* NiV3O8 (space group P1, No. 1): r2SCAN+U and HSE06 frequency of the strongest IR mode 437 cm^-1, intensity of the strongest IR band 1853 km/mol, total integrated IR intensity 18227 km/mol, highest infrared-active longitudinal optical mode frequency 1049 cm^-1
* CoGeF6 (space group R-3): r2SCAN+U and HSE06 frequency of the strongest IR mode 598 cm^-1, intensity of the strongest IR band 746 km/mol, total integrated IR intensity 2054 km/mol, highest infrared-active longitudinal optical mode frequency 691 cm^-1
* LaGaTiO5 (space group C2/c, No. 15): DFT (r2SCAN) frequency of the strongest IR mode 267 cm^-1, intensity of the strongest IR band 1410 km/mol, total integrated IR intensity 10869 km/mol, highest infrared-active longitudinal optical mode frequency 763 cm^-1
* cubic SrGeO3: DFT (r2SCAN) frequency of the strongest IR mode 272 cm^-1, intensity of the strongest IR band 2898 km/mol, total integrated IR intensity 4529 km/mol, highest infrared-active longitudinal optical mode frequency 745 cm^-1
* alpha-Zr(SO4)2: DFT (r2SCAN) frequency of the strongest IR mode 996 cm^-1, intensity of the strongest IR band 2020 km/mol, total integrated IR intensity 12711 km/mol, highest infrared-active longitudinal optical mode frequency 1359 cm^-1
* CaAg2CoF6 (space group P2_1/c, No. 14): r2SCAN+U and HSE06 frequency of the strongest IR mode 399 cm^-1, intensity of the strongest IR band 335 km/mol, total integrated IR intensity 2250 km/mol, highest infrared-active longitudinal optical mode frequency 487 cm^-1
* SrZrO3 (space group P4mm, No. 99): DFT (r2SCAN) frequency of the strongest IR mode 561 cm^-1, intensity of the strongest IR band 1933 km/mol, total integrated IR intensity 6473 km/mol, highest infrared-active longitudinal optical mode frequency 759 cm^-1
* langasite-type La3Ga5SnO14: DFT (r2SCAN) frequency of the strongest IR mode 235 cm^-1, intensity of the strongest IR band 1777 km/mol, total integrated IR intensity 15910 km/mol, highest infrared-active longitudinal optical mode frequency 749 cm^-1
* CaSnO3 (space group Pnma, No. 62): DFT (r2SCAN) frequency of the strongest IR mode 302 cm^-1, intensity of the strongest IR band 632 km/mol, total integrated IR intensity 3712 km/mol, highest infrared-active longitudinal optical mode frequency 726 cm^-1
* Zr2N2S (space group P-3m1, No. 164): DFT (r2SCAN) frequency of the strongest IR mode 491 cm^-1, intensity of the strongest IR band 5481 km/mol, total integrated IR intensity 8447 km/mol, highest infrared-active longitudinal optical mode frequency 690 cm^-1
* Ca3SbBO3 (space group P6_3/mmc, No. 194): DFT (r2SCAN) frequency of the strongest IR mode 1273 cm^-1, intensity of the strongest IR band 2975 km/mol, total integrated IR intensity 5984 km/mol, highest infrared-active longitudinal optical mode frequency 1313 cm^-1
* layered perovskite Li2La2Ti3O10: DFT (r2SCAN) frequency of the strongest IR mode 70 cm^-1, intensity of the strongest IR band 4214 km/mol, total integrated IR intensity 25378 km/mol, highest infrared-active longitudinal optical mode frequency 888 cm^-1
* AsS5F (space group P1, No. 1): r2SCAN+rVV10 and r2SCAN frequency of the strongest IR mode 554 cm^-1, intensity of the strongest IR band 435 km/mol, total integrated IR intensity 809 km/mol, highest infrared-active longitudinal optical mode frequency 574 cm^-1
* Mn5O8 (space group C2/m): r2SCAN+U and HSE06 frequency of the strongest IR mode 437 cm^-1, intensity of the strongest IR band 2425 km/mol, total integrated IR intensity 11285 km/mol, highest infrared-active longitudinal optical mode frequency 731 cm^-1
* BiInS3 (space group Ama2, No. 40): r2SCAN+rVV10 and r2SCAN frequency of the strongest IR mode 146 cm^-1, intensity of the strongest IR band 602 km/mol, total integrated IR intensity 2495 km/mol, highest infrared-active longitudinal optical mode frequency 299 cm^-1
* Cu2MgSnTe4 (space group I-42m): r2SCAN+rVV10 and r2SCAN frequency of the strongest IR mode 238 cm^-1, intensity of the strongest IR band 474 km/mol, total integrated IR intensity 985 km/mol, highest infrared-active longitudinal optical mode frequency 281 cm^-1
* InPO4 (space group Pnma, No. 62): DFT (r2SCAN) frequency of the strongest IR mode 932 cm^-1, intensity of the strongest IR band 1017 km/mol, total integrated IR intensity 4473 km/mol, highest infrared-active longitudinal optical mode frequency 1193 cm^-1
* VIrSn (space group F-43m, No. 216): DFT (r2SCAN) frequency of the strongest IR mode 195 cm^-1, intensity of the strongest IR band 1785 km/mol, total integrated IR intensity 2099 km/mol, highest infrared-active longitudinal optical mode frequency 249 cm^-1
* WMo3Se4S4 (space group P3m1, No. 156): r2SCAN+rVV10 and r2SCAN frequency of the strongest IR mode 293 cm^-1, intensity of the strongest IR band 148 km/mol, total integrated IR intensity 253 km/mol, highest infrared-active longitudinal optical mode frequency 462 cm^-1
* MgF2 (space group I4_1/amd, No. 141): DFT (r2SCAN) frequency of the strongest IR mode 473 cm^-1, intensity of the strongest IR band 406 km/mol, total integrated IR intensity 777 km/mol, highest infrared-active longitudinal optical mode frequency 632 cm^-1
* K6Si2O7 (space group P2_1/c, No. 14): DFT (r2SCAN) frequency of the strongest IR mode 914 cm^-1, intensity of the strongest IR band 1244 km/mol, total integrated IR intensity 6521 km/mol, highest infrared-active longitudinal optical mode frequency 998 cm^-1
* alpha-Zn3(PO4)2: DFT (r2SCAN) frequency of the strongest IR mode 944 cm^-1, intensity of the strongest IR band 1762 km/mol, total integrated IR intensity 7864 km/mol, highest infrared-active longitudinal optical mode frequency 1185 cm^-1
* Ta2O5 (space group Pmmn): DFT (r2SCAN) frequency of the strongest IR mode 595 cm^-1, intensity of the strongest IR band 3619 km/mol, total integrated IR intensity 14907 km/mol, highest infrared-active longitudinal optical mode frequency 1007 cm^-1
* inverse spinel MgGa2O4 (space group Imma): DFT (r2SCAN) frequency of the strongest IR mode 380 cm^-1, intensity of the strongest IR band 961 km/mol, total integrated IR intensity 4476 km/mol, highest infrared-active longitudinal optical mode frequency 752 cm^-1